Calculated properties

Crystal  Space group  Theory  Average distance d_avg from Sr to the 8 nearest atoms [Å]  Average distance d_avg from Ca to the 8 nearest atoms [Å]
Zr4Ca3SrO12  #6  r²SCAN  2.661  2.585